DFT results

formula	space group	system	method	remark	result
polar orthorhombic hafnia	Pca2_1, #29	N-N pair (N_O–N_O), charge -1, spin 1/2, on the O site with 3 Hf at a mean 2.10 Å and the O site with 4 Hf at a mean 2.18 Å, about C1 symmetry, nucleus: O with 4 Hf at 2.12 to 2.26 Å, 2.8 Å from the atom with the most spin	HSE	this charge is never the stable one; the electron may be partly the host's own	isotropic ¹⁷O hyperfine constant A_iso -8.73 MHz; ¹⁷O anisotropic HFCC A_aniso (A∥ = A_iso + 2A_aniso) -4.10 MHz; ¹⁷O CQ -1.18 MHz; η 0.59; atomic spin population (Voronoi partitioning) 0.024 electrons; local s-channel spin population (PAW-sphere projection) 0.001 electrons
θ-aluminum oxide	C2/m, #12	Mg-vacancy pair (Mg_Al–Va_Al), charge -1, spin 3/2, on the Al site with 4 O at a mean 1.77 Å and the Al site with 6 O at a mean 1.93 Å, about Cs symmetry, nucleus: O with 3 Al at 1.93 to 1.97 Å, 8.94 Å from the atom with the most spin	DD-PBE0 on HSE06 geometries	the ground state is unsure	isotropic ¹⁷O hyperfine constant A_iso -21.9 MHz; ¹⁷O anisotropic HFCC A_aniso (A∥ = A_iso + 2A_aniso) -43.5 MHz; ¹⁷O CQ -14.9 MHz; atomic spin population (Voronoi partitioning) 0.859 electrons
rock-salt magnesia	-	Li-N pair (Li_Mg–N_O), charge 0, spin 1, about C2v symmetry, nucleus: O with 6 Mg at 2.09 to 2.13 Å, 2.96 Å from the atom with the most spin, mean of 4 alike	PBEsol on HSE06 geometries	-	isotropic ¹⁷O hyperfine constant A_iso -1.45 MHz; ¹⁷O anisotropic HFCC A_aniso (A∥ = A_iso + 2A_aniso) -3.50 MHz; atomic spin population (Voronoi partitioning) 0.040 electrons
baddeleyite (zirconium dioxide)	-	vanadium substituting for Zr, charge -2, spin 3/2, about C1 symmetry, nucleus: O with 2 Zr at 1.99 to 2.08 Å and 1 V at 2.17 Å, 2.17 Å from the atom with the most spin	r2SCAN on HSE06 geometries	in a test radical the isotropic part was over 25% off the all-electron value	isotropic ¹⁷O hyperfine constant A_iso 1.15 MHz; ¹⁷O anisotropic HFCC A_aniso (A∥ = A_iso + 2A_aniso) -0.14 MHz
hafnon (hafnium orthosilicate)	-	vanadium substituting for Hf, charge -2, spin 3/2, about C2v symmetry, nucleus: O with 1 Si at 1.60 Å, 1 V at 2.12 Å and 1 Hf at 2.16 Å, 2.12 Å from the atom with the most spin, mean of 2 alike	r2SCAN on HSE06 geometries	in a test radical the isotropic part was over 25% off the all-electron value	isotropic ¹⁷O hyperfine constant A_iso 2.41 MHz; ¹⁷O anisotropic HFCC A_aniso (A∥ = A_iso + 2A_aniso) 0.20 MHz
beta-gallium(III) oxide	C2/m, #12	Be-Fe pair (Be_Ga–Fe_Ga), charge -1, spin 5/2, on the Ga site with 4 O at a mean 1.84 Å and the Ga site with 6 O at a mean 2.00 Å, about C1 symmetry, nucleus: O with 3 Ga at 1.87 to 2.08 Å and 1 Fe at 2.13 Å, 2.13 Å from the atom with the most spin	r2SCAN on HSE06 geometries	in a test radical the isotropic part was over 25% off the all-electron value	isotropic ¹⁷O hyperfine constant A_iso -10.7 MHz; ¹⁷O anisotropic HFCC A_aniso (A∥ = A_iso + 2A_aniso) -2.64 MHz
HfZrO4	Pc	Ga on Hf's site next to Si on Hf's site, polar orthorhombic phase, Hf and Zr in alternate (001) planes, charge 0, spin 1/2, about C1 symmetry, nucleus: O with 1 Si at 1.74 Å and 1 Zr at 2.39 Å, with the most spin	r2SCAN on HSE06 geometries	a lower, rearranged state exists; in a test radical the isotropic part was over 25% off the all-electron value	isotropic ¹⁷O hyperfine constant A_iso -89.1 MHz; ¹⁷O anisotropic HFCC A_aniso (A∥ = A_iso + 2A_aniso) -107 MHz
alpha-quartz GeO2	P3121	F on O's site next to Hf on Ge's site, charge 0, spin 1/2, about C1 symmetry, nucleus: O with 1 Ge at 1.73 Å and 1 Hf at 1.93 Å, 3.39 Å from the atom with the most spin	DD-PBE0 on HSE06 geometries	this charge is never the stable one	isotropic ¹⁷O hyperfine constant A_iso -18.5 MHz; ¹⁷O anisotropic HFCC A_aniso (A∥ = A_iso + 2A_aniso) -1.83 MHz; ¹⁷O CQ -5.65 MHz; atomic spin population (Voronoi partitioning) 0.027 electrons
wurtzite ZnO	P63mc	Ag on Zn's site next to Al on Zn's site, charge +1, spin 1/2, about C1 symmetry, nucleus: O with 3 Zn at 1.94 to 1.99 Å and 1 Ag at 2.13 Å, 2.13 Å from the atom with the most spin	PBEsol on HSE06 geometries	-	isotropic ¹⁷O hyperfine constant A_iso -6.85 MHz; ¹⁷O anisotropic HFCC A_aniso (A∥ = A_iso + 2A_aniso) -15.2 MHz; ¹⁷O CQ -1.34 MHz; atomic spin population (Voronoi partitioning) 0.094 electrons
alpha-quartz silicon dioxide	P3_221, #154	S-Zr pair (S_O–Zr_Si), charge +3, spin 1/2, about C1 symmetry, nucleus: O with 1 S at 1.58 Å and 1 Si at 1.74 Å, 1.58 Å from the atom with the most spin	PBEsol on HSE06 geometries	-	isotropic ¹⁷O hyperfine constant A_iso -9.63 MHz; ¹⁷O anisotropic HFCC A_aniso (A∥ = A_iso + 2A_aniso) -31.0 MHz; ¹⁷O CQ -9.03 MHz; atomic spin population (Voronoi partitioning) 0.179 electrons
hexagonal lanthana	P-3m1, #164	Si-O pair (Si_La–O_i), charge 0, spin 1/2, about C1 symmetry, nucleus: O with 1 Si at 1.66 Å and 3 La at 2.63 to 2.79 Å, 4.63 Å from the atom with the most spin	r2SCAN on HSE06 geometries	this charge is never the stable one; in a test radical the isotropic part was over 25% off the all-electron value	isotropic ¹⁷O hyperfine constant A_iso -3.89 MHz; ¹⁷O anisotropic HFCC A_aniso (A∥ = A_iso + 2A_aniso) -3.93 MHz